At the r2SCAN level, an O atom (bonded to 1 In, 1 Ga and 1 Zn; 3.29 Å from the defect) at an O vacancy holding one H (charge -1; as H on metal; the missing O was bonded to 1 Ga and 2 Zn; nearest metals Zn at 1.6 Å, Ga at 1.7 Å, Zn at 2.1 Å, Zn at 2.8 Å and Zn at 3.7 Å) in amorphous InGaZnO4 of low density (5.24 g/cm³) (remark: not checked against measurements; a learned potential made the glass; it may ionize in a larger cell; metals trap two of the electrons, and in HSE06 such forms are almost never as stable as charge +1; without the cell's charged background, about 0.2 eV higher per unit of positive charge; with the core hole its sign may differ) shows an O 1s binding energy shift in the initial-state approximation, relative to the O mean in the pristine film of -0.34 eV and an initial-state oxygen 1s core-electron binding energy minus that of the same atom without the defect of -0.36 eV.